Simulation summary

- monoclinic YScGa2O6 in P21/c, -1% (001) biaxial strain: GGA-PBEsol electron effective mass m* 0.39 m0
- ZrTiTa2Si2 in Amm2, at 12 GPa: DFT-LDA electronic DOS in a window of about ±0.2 eV centered on the Fermi energy 0.826 states/eV per atom
- cubic Sr2HfGeO6 in Fm-3m: GGA-PBE formation energy -2.8 eV atom⁻¹
- face-centered cubic copper: revPBE electronic DOS in a window of about ±0.2 eV centered on the Fermi energy 0.309 states/eV per atom, mean Fermi speed 10.84 10⁵ m/s, G_VRH 47.54 GPa, E_Hill 126.8 GPa, C11 159.8 GPa, C12 110.3 GPa [measured: shear modulus = 46 GPa (99.90% pure), Young's modulus = 124 GPa (fcc), C11 = 176.2 GPa (single crystal, extrapolated to 0 K), C12 = 121 GPa (single crystal, 300 K)]
- rhombohedral Bi3AsS3 in R3m: rSCAN (remark: doubtful: it includes the strain energy of another functional's geometry) formation energy -0.1 eV atom⁻¹
- HgZn3S4 in P3m1, +0.75% biaxial strain in the (0001) plane: PET-OMat-S (machine-learned potential) strain energy Es 0.872 meV atom⁻¹, direction-averaged in-plane stress σip (positive for tension) 0.849 GPa
- β-nickel monoaluminide, +0.75% (001) biaxial strain: GGA-PBE electronic DOS in a window of about ±0.2 eV centered on the Fermi energy 0.419 states/eV per atom, mean Fermi speed 7.276 10⁵ m/s
- orthorhombic Nb2HfSi6 in C222: GGA-PBEsol atomic volume 15 Å3/atom